Calculated properties

With WC, we obtain for a nanosheet of Nb₃SnSe₈ a workfunction of 5.1 eV.
With PBE, we obtain for the (112̄0) face of anti-CdI2-type Ag₂F (t_film = 4.6 Å) a workfunction of 4.4 eV.
Calculations on a nanosheet of TaNbMo₂S₈ with PBE yield a workfunction of 6.0 eV.
With PBE, we obtain for the (010) face of TiNbSi₂ (Immm) (t_film = 4.5 Å) a workfunction of 3.6 eV.
Calculations on the (112̄0) face of Hf₅Zr (P6̄m2) (t_film = 9.5 Å) with PBEsol yield a workfunction of 3.2 eV.
With LDA, we obtain for the (100) face of TaWMo (Fmm2) (t_film = 7.9 Å) a workfunction of 4.4 eV.
Calculations on a nanosheet of 1T-Nb₂CS₂ (P3̄m1) (1-layer) with LDA yield a workfunction of 5.8 eV.
Calculations on the (110) face of CoNiSi₂ (Pmm2) (t_film = 6.5 Å) with LDA yield a workfunction of 5.0 eV.